Computed values

With DFT-PBEsol, we obtain for YAlSn (space group No. 187) an elastic Debye temperature of 303.1 K.
With r2SCAN+rVV10, we obtain for Mg2CoZn2Cd (space group C2/m) a net moment of 0.22 μB/atom.
Calculations on CaAuF5 (space group No. 2) (biaxial ε_∥ = -1%, (001) plane) with DFT (r2SCAN) yield a computed band gap of 2.99 eV.
Calculations on Pd3Nb2O8 (space group No. 2) with DFT-PBEsol yield an energy of formation of -1.52 eV/atom.
With LAK, we obtain for Ca6Se3O2 (space group C2/m) (+1% biaxial strain in the (001) plane) a computed band gap of 0.58 eV.
With DFT-PBEsol, we obtain for TiMoSi (space group No. 69) a phonon-limited resistivity at 300 K of 47.3 μΩ cm.
With hybrid DFT (HSE06), we obtain for wolframite-type gallium orthotantalate (space group No. 13) (biaxial ε_∥ = +2.4%, (001) plane) (remark: without LO-TO splitting) a top optical phonon of 822 cm-1.
With DFT (LDA), we obtain for Bi3Sb2Te (space group No. 164) an energy of formation of -0.03 eV/atom.